formula & space group & case & functional & remark & result & experiment \\
\hline
CdF6Pb & R-3 & keeping the MgPbF6 lattice & SevenNet-0 (machine-learned potential) & without LO-TO splitting & highest Γ-point phonon frequency 506 1/cm & - \\
w-BN & P63mc & ε_biax = +0.5% in the (11-20) plane & HSE06+BSE & - & binding energy of the lowest Q = 0 exciton 0.568 eV; EX (lowest bright state) 9.413 eV; BSE refractive index at 589 nm 2.196 & unstrained BN (hBN, P63/mmc): exciton binding energy 149 meV (single crystal, optical absorption and cathodoluminescence); unstrained BN (zincblende, F-43m): refractive index 2.1 \\
YFeB2O6 & R-3 & - & DFT (r2SCAN) & not the ground state; without LO-TO splitting & highest Γ-point phonon frequency 1232 1/cm & - \\
Cu2Sn2YZr & P-6m2 & - & hybrid DFT (HSE06) & - & ΔHf -0.56 eV per atom & - \\
BC2Zn2 & I4/mmm & - & hybrid DFT (HSE06) & - & calculated electronic band gap 0.00 eV & - \\
ordered Mg0.5Cd0.5Ge2 & P2/m & - & r2SCAN+SOC & - & density of states within about 0.4 eV of the Fermi energy 0.226 states/eV per atom; mixing energy relative to MgGe2 and CdGe2 in the R-3m structure 9.814 meV atom⁻¹ & - \\
Hf2La2O5Se2 & I4/mmm & - & MACE-MPA-0 (machine-learned potential) & - & bulk modulus B 99 GPa & - \\
Co2FeIn4 & I4/mmm & - & DFT (PBEsol) & doubtful & bulk modulus B 112 GPa & - \\
CoNiPt2 & P2/m & ε_biax = +2.4% in the (001) plane & DFT (r2SCAN) & - & volume 13.9 A^3/atom & - \\
Ga3SSe5Tl3 & Cm & - & HSE06+D3(BJ) & - & calculated electronic band gap 0.72 eV & - \\
MgSiO3 post-perovskite & Cmcm & +1% uniaxial strain along [010] & HSE06+BSE & - & BSE refractive index at 589 nm 1.857 & unstrained MgSiO3 (clinoenstatite): refractive index 1.66 (at 589 nm, single value) \\
MnVCo6In4 & C2/m & - & DFT (PBEsol) & - & average distance from the In site to its 14 nearest neighbors 2.803 Å & - \\
Ca2PdRh3 & R-3m & keeping the Ca2Rh3Ni lattice & DFT (PBEsol) & without LO-TO splitting & highest Γ-point phonon frequency 312 1/cm & - \\
Al3NP2 & P3m1 & -2% biaxial strain in the (0001) plane & PET-OMat-S+D3(BJ) (machine-learned potential) & - & volume 16.2 A^3/atom & - \\
Cs4I2O & I4/mmm & - & MS-PBEl & - & calculated min. direct gap 1.485 eV & - \\
Mg2Cd4S3Se3 & P3m1 & +2% biaxial strain in the (0001) plane & r2SCAN0 & - & calculated min. direct gap 3.019 eV & - \\
HgCd3O4 & Pmmm & +1.5% uniaxial strain along [010] & DFT (PBEsol) & - & strain energy 0.740 meV atom⁻¹; uniaxial tensile stress (negative in compression) 1.203 GPa & - \\
AsB4N2P & P3m1 & under 6 GPa pressure & PET-OMat-S (machine-learned potential) & - & softest optical mode frequency at q = 0 (negative if unstable) 129.8 1/cm & - \\
Lu2Sn & P63/mmc & - & r2SCAN+SOC & - & ΔHf -0.53 eV per atom & - \\
ZrIrZnIn & F-43m & +1% uniaxial strain along [110] & hybrid DFT (HSE06) & - & softest optical mode frequency at q = 0 (negative if unstable) 97.95 1/cm & - \\
MoNiRu2 & P-6m2 & under 6 GPa pressure & DFT (PBEsol) & - & volume 13.0 A^3/atom & - \\
C2Ge3Pb5 & Cm & - & hybrid DFT (HSE06) & - & density of states within about 0.2 eV of the Fermi energy 0.098 states/eV per atom & - \\
In2STe2 & Cm & - & WC & - & calculated electronic band gap 0.99 eV & - \\
Hg2Te2Se3S & Cm & +1.5% biaxial strain in the (001) plane, other dimensions held & EV93 & - & calculated electronic band gap 0.58 eV & - \\